DFT results

Calculations on an O atom (bonded to 4 Zn; 3.90 Å from the defect) at interstitial H (charge +1; as a hydroxyl; nearest metals Zn at 2.3 Å, Zn at 2.4 Å, Zn at 2.5 Å, Zn at 2.6 Å and In at 2.7 Å) in amorphous In-Ga-Zn oxide (In:Ga:Zn = 1:1:4) with HSE06 on r2SCAN geometries (remark: such values missed their lab check; a learned potential made the glass) yield a ¹⁷O quadrupole coupling C_Q (eQV_zz/h) of 1.22 MHz. With DFT (r2SCAN), we obtain for an O atom (bonded to 2 In and 1 Ga; 3.95 Å from the defect) at an O vacancy holding two H (charge +2; as one H on metal and a hydroxyl; the missing O was bonded to 3 In and 1 Ga; nearest metals Ga at 1.7 Å, In at 2.3 Å, In at 2.6 Å, In at 2.9 Å and In at 3.3 Å) in amorphous In-Ga-Zn-O (In:Ga:Zn = 3:1:1) (remark: such values missed their lab check; a learned potential made the glass) a ¹⁷O quadrupole coupling C_Q (eQV_zz/h) of 5.20 MHz and a quadrupole asymmetry parameter η of 0.55. With HSE06 on r2SCAN geometries, we obtain for an O atom (neighbours In at 2.09 Å (which has 5 O), In at 2.11 Å (6 O), In at 2.12 Å (6 O); 2.71 Å from the defect) at interstitial H (charge -1; as H on metal; nearest metals Zn at 1.7 Å, In at 1.9 Å, Zn at 2.4 Å, In at 3.1 Å and Ga at 3.5 Å) in InGaZnO$_4$ in the amorphous phase (remark: such values missed their lab check; a learned potential made the glass; usually not the lowest form at this charge) a ¹⁷O quadrupole coupling C_Q (eQV_zz/h) of 5.89 MHz and a quadrupole asymmetry parameter η of 0.68. Calculations on an O atom (bonded to 4 In; 3.12 Å from the defect) at interstitial H (charge -1; as a hydroxyl; nearest metals In at 2.6 Å, In at 2.7 Å, In at 2.8 Å, In at 2.9 Å and In at 2.9 Å) in In$_2$O$_3$ in the amorphous phase with LAK on r2SCAN geometries (remark: such values missed their lab check; a learned potential made the glass; it may ionize in a larger cell; metals trap two of the electrons, and in HSE06 such forms are almost never as stable as charge +1; includes a lasting rearrangement of the glass) yield a ¹⁷O quadrupole coupling C_Q (eQV_zz/h) of 2.13 MHz. Calculations on an O atom (bonded to 2 In and 1 Zn; 3.36 Å from the defect) at interstitial H (charge +1; as a hydroxyl; nearest metals Ga at 2.4 Å, Zn at 2.5 Å, Ga at 3.1 Å, In at 3.2 Å and Zn at 3.7 Å) in amorphous In-Ga-Zn-O (In:Ga:Zn = 3:2:1) with LAK on r2SCAN geometries (remark: such values missed their lab check; a learned potential made the glass) yield a ¹⁷O quadrupole coupling C_Q (eQV_zz/h) of 2.34 MHz. Calculations on an O atom (bonded to 2 Ga and 1 Zn; 3.90 Å from the defect) at an O vacancy holding one H (charge +1; as H on metal; the missing O was bonded to 3 Ga; nearest metals Ga at 1.8 Å, Ga at 2.2 Å, Ga at 2.4 Å, Ga at 3.3 Å and Ga at 3.5 Å) in amorphous gallium-zinc oxide (5:1 Ga:Zn) with LAK on r2SCAN geometries (remark: such values missed their lab check; a learned potential made the glass; the sign means little, as η is near 1) yield a ¹⁷O quadrupole coupling C_Q (eQV_zz/h) of -4.75 MHz. With DFT (r2SCAN), we obtain for an O atom (bonded to 2 In and 2 Zn; 2.94 Å from the defect) at an O vacancy holding one H (charge -1; as H on metal; the missing O was bonded to 3 In and 1 Ga; nearest metals In at 1.6 Å, In at 1.7 Å, In at 2.5 Å, In at 3.3 Å and In at 3.4 Å) in amorphous In-Ga-Zn-O (In:Ga:Zn = 4:1:1) (remark: such values missed their lab check; a learned potential made the glass; it may ionize in a larger cell; metals trap two of the electrons, and in HSE06 such forms are almost never as stable as charge +1) a ¹⁷O quadrupole coupling C_Q (eQV_zz/h) of -1.96 MHz and a quadrupole asymmetry parameter η of 0.44. Calculations on an O atom (bonded to 4 Zn; 2.52 Å from the defect) at an O vacancy (charge +2; the missing O was bonded to 1 In, 1 Ga and 2 Zn; nearest metals Zn at 1.7 Å, In at 2.3 Å, Ga at 2.5 Å, Zn at 3.1 Å and Zn at 3.3 Å) in amorphous In-Ga-Zn oxide (In:Ga:Zn = 1:1:2) with DFT (r2SCAN) (remark: such values missed their lab check; a learned potential made the glass; includes a lasting rearrangement of the glass) yield a ¹⁷O quadrupole coupling C_Q (eQV_zz/h) of -1.55 MHz and a quadrupole asymmetry parameter η of 0.77.